Computed values

Calculations on dmbd adsorbed on Ru/Si-terminated CsCl-type RuSi(110) (dmbd: 2,3-dimethylbutadiene) with optB88-vdW//rev-vdW-DF2 (remark: the same calculation in rev-vdW-DF2 missed its lab check) yield an adsorption energy (negative if bound) of -1.41 eV and a formation energy (against CH4(g) and H2(g)) of 4.33 eV.

Calculations on P in place of one Ru atom 3.9 Å below the stepped Ru(10-15) surface with BEEF-vdW on rescaled rev-vdW-DF2 geometries (remark: the same calculation in rev-vdW-DF2 missed its lab check on pure metals) yield a substitution energy (P taken from gaseous PH3 minus 3/2 H2, Ru returned to solid Ru) of 0.32 eV.